- C in Fd-3m, B on C's site next to N on C's site, charge -1, spin 1/2, about Cs symmetry, nucleus: C with 4 C at 1.53 to 1.55 Å, 2.36 Å from the atom with the most spin: hybrid DFT (HSE06) smallest-magnitude principal value of the ¹³C hyperfine tensor 29.9 MHz, A(¹³C) principal value (second largest in magnitude) 30.2 MHz, A(¹³C) principal value (largest in magnitude) 37.1 MHz, core spin-polarisation contribution to the ¹³C Fermi contact term -1.52 MHz
- 4H-SiC, nearest-neighbor Cl(C)–F(i) pair, 4H polytype, charge -1, spin 1/2, on the hexagonal site of C, about C1 symmetry, nucleus: C with 4 Si at 1.88 to 1.90 Å, 4.4 Å from the atom with the most spin: hybrid DFT (HSE06) smallest-magnitude principal value of the ¹³C hyperfine tensor 18.3 MHz, A(¹³C) principal value (second largest in magnitude) 18.4 MHz, A(¹³C) principal value (largest in magnitude) 23.5 MHz, core spin-polarisation contribution to the ¹³C Fermi contact term -1.39 MHz
- clean anatase TiO2(101) surface, Si atom (in F3Si; bonded to 3 F, and to O of the surface) of reacted SiF4 (split into F3Si (on O and Ti) and F (on Ti)), adsorbate coverage of 0.86 per nm²: r²SCAN ΔSCF on r²SCAN+rVV10 geometries (remark: its lab check passed, but had no case like this; other products may be lower) Si 2p3/2 binding energy (referenced to the vacuum level of the adsorbate-free surface, calibrated to one measured line) 109.46 eV
- m-ZrO2, nearest-neighbor Cl(O)–Si(Zr) pair, charge +1, on the O site with 3 Zr at 2.05 to 2.16 Å, atom: Si with 5 O at 1.71 to 1.86 Å and 1 Cl at 2.32 Å, part of the defect: r²SCAN ΔSCF (remark: such values missed their lab check; the frozen core may make Si's shifts 10 to 20% too large) Si 2p core-level binding energy shift relative to substitutional Si on the Zr site in charge state 0 0.36 eV, Si 2p initial-state CLS vs. Si_Zr (q = 0) 0.62 eV, final-state component of the Si 2p CLS (vs. Si_Zr with q = 0) -0.26 eV
- CCCHC(CF2)O* → CCCHC(CF)O* + F* on Al/Cu-terminated θ-CuAl2(101): harmonic transition-state theory on r²SCAN+rVV10//rev-vdW-DF2 (remark: the same calculation in rev-vdW-DF2 missed its lab check on barriers) log10(kf/s⁻¹) at 200 °C 9.3, log10(kf/s⁻¹) at 300 °C 9.8, log10(kf/s⁻¹) at 400 °C 10.1, log10 of the reverse rate constant in s⁻¹ at 300 °C, per site at unit coverages -8.4
- Sb_6/O-TiN(111) (full O layer on the next N sites), unreacted adsorbed state: DFT (PBEsol) (remark: the same calculation in r2SCAN+rVV10 missed its lab check; an idealized termination; the flat form isn't level) heaped or upright form energy, taken relative to the flat-lying form -1.84 eV
- reaction Zr(CH3)2(Cp)* → Zr(CH3)(Cp)* + CH3* on Al-terminated D023-ZrAl3(110): harmonic transition-state theory on optB88-vdW//rev-vdW-DF2 (remark: the same calculation in rev-vdW-DF2 missed its lab check on barriers) log10(kf/s⁻¹) at 200 °C 10.2, log10(kf/s⁻¹) at 300 °C 10.7, log10(kf/s⁻¹) at 400 °C 11.1, log10 of the reverse rate constant in s⁻¹ at 300 °C, per site at unit coverages 6.6
- BN in F-43m, no. 216, nearest-neighbor C(N)–Va(N) pair, charge -1, spin 1/2, about Cs symmetry, nucleus: C with 4 B at 1.56 to 1.59 Å, part of the defect, 3.86 Å from the atom with the most spin: r²SCAN on HSE06 geometries (remark: in a test radical the isotropic part was over 25% off the all-electron value) isotropic ¹³C hyperfine coupling constant -3.88 MHz, b(¹³C) (where A∥ = a + 2b) 0.71 MHz
- amorphous Ga2O3, Ga atom (neighbours O at 1.87, 1.88, 2.00 and 2.08 Å; H at 1.77 Å; nearest metal Ga at 2.87 Å; 1.77 Å from the defect) at an O vacancy holding two H (charge +2; as one H on metal and a hydroxyl; the missing O was bonded to 3 Ga; nearest metals Ga at 1.8 Å, Ga at 1.8 Å, Ga at 2.3 Å, Ga at 2.9 Å and Ga at 3.3 Å): LAK on r²SCAN geometries (remark: such values missed their lab check; a learned potential made the glass) gallium-71 quadrupolar coupling C_Q -14.9 MHz, EFG asymmetry parameter η 0.73
- the reaction Si2H6* + F* → SiH3SiH2* + HF* on Si-terminated TaSi2(10-12) precovered with 15.7 F per nm², 1.53 nm² cell: rev-vdW-DF2 (remark: this method missed its lab check on clean surfaces' barriers; the surface itself rearranges; the layer rearranges into a lower form than its reference; it may split as it lands; the layer rearranges into a higher form than its reference, and a lower one may exist; the layer has a lower arrangement that the search missed; the search may have missed a lower arrangement of the layer; may include a further rebuilding of the surface) Ea relative to separately adsorbed reactants 2.88 eV
- α-cristobalite SiO2(101) with 2.4 OSiMe3 and 2.4 OH per nm², band of the symmetric C-H stretch of CH3 bonded to Si (3 modes per cell) at the reacting site before the step O-H* + HfCl4 → O-HfCl3* + HCl, 1.6 nm² cell: DFT (PBEsol) (remark: not checked against measurements; one of several forms of this termination; rough, from few k-points) per-cell infrared absorption intensity summed over x and y in the surface plane 6.8 km/mol
- bare (111)-oriented palladium surface, Hf atom (bonded to 4 N, and to 2 Pd of the surface) of intact adsorbed Hf(NMe2)4, adsorbate coverage of 0.95 per nm²: RPBE ΔSCF on r²SCAN+rVV10 geometries (remark: not checked against measurements; less sure for a transition metal in a compound) ΔBE(Hf 4f7/2) + Φ(adsorbate-free surface), relative to Hf coordinated to 4 N in gaseous Hf(NMe2)4 0.12 eV
- NiAl in Pm-3m, no. 221, Mn-O pair (Mn on Al's site and O off-centre on a vacant Ni site), structure type: CsCl, supercell: 108 sites, pair distance: 4.52 Å, site-to-site distance: 4.75 Å, shared host neighbors: none, O coordination: 4 Al + 1 Ni: RPBE on rescaled r²SCAN geometries (remark: not checked against measurements; may include binding to the vacancy beside O) binding energy of the complex (positive if association is favoured) 0.010 eV
- amorphous indium gallium zinc oxide with an atomic ratio of In:Ga:Zn = 2:1:3, O atom (bonded to 3 In and 1 Ga; 3.06 Å from the defect) at interstitial H (charge +1; as a hydroxyl; nearest metals Ga at 2.4 Å, Zn at 2.6 Å, Zn at 2.7 Å, In at 2.7 Å and Ga at 3.0 Å): LAK on r²SCAN geometries (remark: such values missed their lab check; a learned potential made the glass) electric quadrupole coupling constant C_Q of the O-17 nucleus 3.28 MHz
- HfSiO4 in I41/amd, no. 141, nearest-neighbor Al(Si)–Si(Hf) pair, charge state -2, C1 symmetry: RPBE at r²SCAN's lattice interatomic distance d_Al–O from the defect Al, averaged over 4 adjacent O atoms 1.734 angstrom
- amorphous indium gallium zinc oxide with an atomic ratio of In:Ga:Zn = 1:3:6, H atom (neighbours Ga at 1.59 Å (which has 3 O), Ga at 2.09 Å (3 O); nearest O at 2.56 and 2.56 Å) at an O vacancy holding one H (charge 0; as H on metal; the missing O was bonded to 2 Ga and 2 Zn; nearest metals Ga at 1.8 Å, Ga at 2.1 Å, Zn at 2.5 Å, Zn at 2.9 Å and Zn at 2.9 Å): HSE06 on r²SCAN geometries (remark: a learned potential made the glass; this form is never the stable one in HSE06) s-like net spin within the atom's PAW radius 0.006 electrons
- bare monoclinic HfO2(001), O atom (in C6H15O3Si; bonded to C and Si, and to Hf of the surface; O-C 1.45 Å, O-Si 1.63 Å, O-surface Hf 2.68 Å) of reacted Si(OEt)4 (split into C6H15O3Si (on Hf and O) and C2H5O (on Hf)), coverage 0.95 per nm²: HSE06 ΔSCF on r²SCAN+rVV10 geometries (remark: its lab check passed, but had no case like this; the surface is metastable, as it has a lower form; other products may be lower) O 1s binding energy (referenced to the vacuum level of the adsorbate-free surface, calibrated to one measured line) 538.76 eV, binding energy offset of the oxygen 1s photoemission peak from the substrate's own peak 2.71 eV
- IrAl in Pm-3m, Co on Al's site: DFT (r2SCAN) net Bader charge of cobalt 0.53 e, local magnetic moment on Co 2.04 μ_B, relaxation volume ΔV_rel -1.2 Å^3, minimum Co-Ir distance 2.62 angstrom, minimum Co-Al distance 2.96 angstrom
- the aqueous cleavage of the Si-O bond of Si(NH2)2(OH)-OSiH3 (a cluster model of silicon oxynitride) by HF with HCl, 3 further explicit waters, etchant at 1 mol/L, its parts already together, associative path: r²SCAN-D4/SMD//B3LYP-D4 (remark: this method missed its lab check) Gibbs energy change ΔG for forming the prereaction complex from the separated reactants at 25 °C -26.4 kJ/mol, Gibbs free energy of the first transition state (Si-F bond formation and H transfer) relative to the separated reactants at 25 °C -11.5 kJ/mol, free-energy difference at 25 °C (first intermediate, an adduct, minus separated reactants) -66.6 kJ/mol, second-intermediate free energy referenced to the free reactants (adduct, 25 °C) -50.0 kJ/mol, ΔG(separated reactants → TS3) at 25 °C with 3 H transfers in TS3 -51.5 kJ/mol, free energy of adduct intermediate IM3 with respect to the isolated reactants at 25 °C -103.4 kJ/mol
- rocksalt MgO, Sn(Mg) defect, total magnetic moment 0 μB for q = +2 and 1 μB for q = +1: hybrid DFT (HSE06) (remark: one charge is never the lowest (negative U); from an extrapolated curve; such barriers missed their lab check, and real ones can be far lower) classical thermal barrier for electron capture from the 1D configuration-coordinate model, starting charge state +2 0.03 eV, Marcus barrier for electron capture in charge state +2 0.02 eV, Marcus barrier for hole capture in charge state +1 1.48 eV
- Ge(111) with a full layer of H, one on each top Ge atom, etch step (*Ge)SiBr3 + Br(g) → *Ge• + SiBr4(g) (Br• breaking the last Si-Ge back bond, from the Si side), 1.25 nm² supercell: RPBE//r²SCAN+rVV10 (remark: r2SCAN+rVV10 missed its lab check on barriers; a barrierless path may exist; its electronic state is in doubt; semilocal DFT tends to lower or remove radicals' barriers) transition-state energy relative to the adsorbed products 1.74 eV, max_(i<j) (Ej − Ei) along the reaction path, including desorption 0.24 eV
- amorphous indium-gallium oxide (3:1 In:Ga), In atom (bonded to 5 O; 3.69 Å from the defect) at an O vacancy (charge 0; the missing O was bonded to 4 In; nearest metals In at 1.5 Å, In at 2.2 Å, In at 2.2 Å, In at 2.5 Å and In at 3.7 Å): HSE06 on r²SCAN geometries (remark: such values missed their lab check, which had only other elements; a learned potential made the glass; the sign means little, as η is near 1) ¹¹⁵In quadrupolar coupling constant C_Q 288 MHz
- ordered Hf0.5Zr0.5O2 in Pc, no. 7, nearest-neighbor Ti(Hf)–H(i) pair, polar orthorhombic phase, Hf and Zr in alternate (001) planes, charge 0, spin 1/2, about C1 symmetry, nucleus: Zr with 7 O at 2.04 to 2.26 Å, 3.33 Å from the atom with the most spin: hybrid DFT (HSE06) Voronoi atomic spin population ρ 0.002 electrons, spin-up minus spin-down s occupation in the atom's PAW sphere 0.001 electrons, Nd↑ − Nd↓ in the atom's PAW sphere 0.002 electrons
- Langmuir–Hinshelwood step Si2H6* + Cl* → SiH3SiH2* + HCl* on Cl-precovered (9.0 Cl per nm²), Si-terminated CoSi2(111), supercell area of 1.12 nm²: r²SCAN+rVV10//rev-vdW-DF2 (remark: not checked against measurements; the surface itself rearranges; the layer rearranges into a higher form than its reference, and a lower one may exist; an adsorbed state may be short-lived; may include a further rebuilding of the surface) ΔE of reaction with adsorbates at infinite separation 0.14 eV
- Mo segregant at the O-terminated Ir(111)/SiO2(0001) coincidence interface (SiO2 as α-quartz), optimal segregation site, A = 0.83 nm² per solute, coincidence lattice of 13:4 surface meshes, azimuthal rotation 13.9°, SiO2 strained by -0.4% and -0.4%: DFT (r2SCAN) (remark: an idealized interface, with no sites tried inside the SiO2; the partner has distorted) d_min(Mo-O) at the Mo solute 2.04 angstrom, d_min(Mo-Ir) at the Mo solute 2.64 angstrom, QTAIM charge of the Mo solute 1.54 e, Voronoi volume of the Mo solute 13.2 Å^3
- amorphous In-Ga-Zn oxide (In:Ga:Zn = 2:1:1), O atom (bonded to 1 In, 1 Ga and 1 Zn; 3.87 Å from the defect) at interstitial H (charge +1; as a hydroxyl; nearest metals Zn at 2.5 Å, In at 2.5 Å, Ga at 2.7 Å, In at 2.7 Å and In at 2.9 Å): LAK on r²SCAN geometries (remark: such values missed their lab check; a learned potential made the glass; includes a lasting rearrangement of the glass) electric quadrupole coupling constant C_Q of the O-17 nucleus 4.06 MHz
- WSi2 in I4/mmm, dissolved Cd, rich limits set by the pure elements or spontaneous vacancies, ignoring other compounds: PBEsol on r²SCAN geometries (remark: not checked against measurements; may not be converged with the cell's size; a lower, disordered structure isn't counted; this route is in doubt) activation energy for interstitial diffusion at equilibrium under W-rich conditions, referenced to the most stable site 7.13 eV, activation energy for interstitial diffusion at equilibrium under Si-rich conditions, referenced to the most stable site 6.46 eV
- reaction H2O2* → 2 OH* on Rh(111) precovered with 1.3 hfac per nm², 1.57 nm² cell, hfac: hexafluoroacetylacetonate: harmonic transition-state theory on rev-vdW-DF2 (remark: this method missed its lab check on clean surfaces' barriers; any barrier to entering the layer is left out; the saddle is mainly another motion than the bond's breaking) log10(sr) at 300 °C, with sr the reactive sticking coefficient without blocking by the layer 0.0
- OsAl in Pm-3m, no. 221, free-standing 1.82 nm thick (111) film, 21 atomic planes thick, aluminum outermost on each side: PBEsol on rescaled r²SCAN geometries (remark: not checked against measurements) E − E_bulk per atom (0 K, μ of excess atoms set to that of metallic Al) 0.210 eV atom⁻¹, excess energy per unit nominal surface area at 0 K with metallic aluminum as the reference for surplus atoms 2.27 J/m²
- otherwise clean AlSb(110), reaction C2H5* + H* → C2H6(g) (recombinative desorption) at two top atoms that face each other across a trough (Al-C2H5 and Sb-H), 1.61 nm² cell: r²SCAN+rVV10 transition-state interatomic distance of the C–H bond made in the reaction 1.57 angstrom, R(Al-C) in the transition-state geometry, bond broken 2.12 angstrom, R(Sb-H) in the transition-state geometry, bond broken 1.98 angstrom, lower bound on the imaginary mode frequency at the first-order saddle point 1111 1/cm
- NbC in Fm-3m, N migration by the interstitial mechanism: PBEsol + harmonic transition-state theory on rescaled r²SCAN geometries and vibrations (remark: not checked against measurements; the barrier differs much at the rougher settings that chose the path; most of the impurity would be trapped at vacancies, so a measured diffusivity would be lower) log₁₀ D (D in m²/s) at 100 °C -22.2, log₁₀ D (D in m²/s) at 400 °C -15.7, log₁₀ D (D in m²/s) at 800 °C -12.7, diffusion activation energy Q (from the slope of the Arrhenius plot at 400 °C) 1.07 eV, base-10 logarithm of the Arrhenius prefactor for diffusion in m²/s at 400 °C -7.6
- zinc-blende SiGe in F-43m, B on Si's site next to Sb on Si's site, an ordered alloy, charge 0, Cs symmetry: PBEsol at r²SCAN's lattice average B–Ge bond length (4 bonds of the defect B, 64-site supercell, single k-point) 2.131 angstrom